phosphorus dopant replacing silicon at film site 9, next to 6 Ti and 3 Si atoms, in sample 1 of an amorphous Ti0.50Si0.50 contact to silicon by r2SCAN (VASP, relaxed) -> segregation energy from the bulk -1.00 eV, shift of the electron barrier 0.04 eV, volume added by the dopant -0.0684 Å³
Si⁰–Si²⁺–Ge hop of a single sulfur atom, with germanium in place of one oxygen, at the +1.0%-strained Si(001)–SiO2 boundary (model B, no. 45, Si–Si = 2.33 Å, Si–O–Si = 149°) by r2SCAN (VASP, on a learned potential's structure, mesh: 2, spin orbit: False) -> formation energy relative to the atom in crystalline Si -0.79 eV
O_ads on Cu(111) covered with one monolayer of Ir (strain = +6%) by PET-MAD (a learned potential) -> O adsorption energy at 1/4 ML -3.48 eV, O adsorption energy from 1/4 to 1/2 ML -2.66 eV, O adsorption energy from 1/2 to 1 ML -0.85 eV, upright O vibration at 1/4 ML 563 cm⁻¹
arsenic dopant replacing silicon at film site 8, next to 7 Ti and 1 Si atoms, in sample 1 of an amorphous Ti0.50Si0.50 contact to silicon by HSE06 + SOC -> segregation energy from the bulk -1.24 eV, shift of the electron barrier -0.015 eV
oxygen on Nb(110) at -2% strain by BEEF-vdW (Quantum ESPRESSO, free layers: 2, k points: 12, layers: 4) -> O adsorption energy at 1/4 ML -4.51 eV, change in work function at 1/4 ML 0.06 eV
O2 on Pt(111) subjected to +2% strain in the presence of 1/4 ML of O adatoms by the mean of r2SCAN and BEEF-vdW -> O2 dissociation barrier 0.29 eV, O2 dissociative adsorption energy -1.35 eV, work function before O2 arrives 5.88 eV
arsenic migrating across linkage 29 (Si²⁺-O-Si⁴⁺, bond angle of 160 degrees) at the interface between Si(001) and SiO2 (model B, system charge +1) by HSE06 hybrid DFT -> energy change in the hop 0.150 eV
Ru (10-13) GB + P interstitial (site #1) by r2SCAN (VASP, on a learned potential's structure, cutoff ev: 450, mesh ang: 32, semicore: True) -> segregation energy per defect -0.57 eV